Computed values

Cl(ads) on Mo₃Si(110) (Si termination, F precoverage 14.8 nm⁻²), A = 1.35 nm² by rev-vdW-DF2 (remark: the surface itself rearranges; the layer has a lower arrangement that the search missed; may include a further rebuilding of the surface) -> d_min(Cl–Mo), adsorbate Cl to surface Mo 2.47 angstrom